{"formula": "one In atom on free-standing monolayer 1H-MoS2 with Re in place of one Mo", "xc": "rev-vdW-DF2 on r2SCAN+rVV10 geometries", "remark": "the same calculation in r2SCAN+rVV10 missed its lab check", "maximum binding energy over all sites, relative to the free atom (positive = bound) [eV]": 1.63, "relative energy of the permeation transition state (reference: isolated atom) [eV]": 4.34, "energy of the lowest-energy site referenced to the adatom on the pristine sheet [eV]": -0.36, "energy of the penetration transition state referenced to the adatom on the pristine sheet [eV]": 5.61}